Formula & Space group & System & lab value & Method & Remark & Result \\
\hline
InGaO3(11-20) & R3c, no. 161 & 10.5 Å film & - & HSE06@PBE & - & E_vac − E_VBM 8.30 eV \\
bcc W(110) & - & 6.7 Å film & work function 5.3 eV (single crystal, (110) face, Richardson work function, from slope of Richardson plot, thermionic emission) & LDA+SOC & - & work function 5.15 eV \\
ordered Zr0.5Ti0.5Sn(100) & Pmn2_1, no. 31 & 4.2 Å film & - & PBEsol & - & electronic DOS in a window of about ±0.2 eV centered on the Fermi energy 0.903 states/eV per atom \\
Ge2SbAlTe5 & P3m1, no. 156 & Cd dopant on an Al site, 1 in 4 & - & rVV10 & - & calculated HOMO-LUMO energy gap ΔEHL 0.000 eV \\
Hf2VSe6 & - & free-standing 2D crystal & - & MS2 & - & work function 5.84 eV \\
TiNbN2 & P-6m2, no. 187 & - & - & PBE & - & electronic DOS in a window of about ±0.2 eV centered on the Fermi energy 0.467 states/eV per atom; Fermi velocity averaged over the Fermi surface 2.242 10⁵ m/s; spin polarisation in the vicinity of the Fermi level -19.07 %; modulus of rigidity (Hill average) 179.1 GPa; Young's modulus E in the Hill approximation 441.2 GPa; elastic tensor component C11 521.2 GPa \\
NaAlGe(100) & P4/nmm, no. 129 & 10.4 Å film & - & r2SCAN & - & electronic DOS in a window of about ±0.2 eV centered on the Fermi energy 0.143 states/eV per atom \\
ordered Hf0.5Zr0.25Ti0.25S2 & - & free-standing 2D crystal & - & LDA & doubtful: it includes the strain energy of another functional's geometry & mixing energy relative to isostructural Hf3TiS8 and Zr3TiS8 sheets 0.403 meV atom⁻¹ \\